Computed values

According to optB88-vdW, B2 Hf1 Mo1 (Amm2) has an E_form of -0.76 eV per atom.
According to AM05, Pb1 S3 Se1 Sn3 (Cm) has an E_form of -0.43 eV per atom.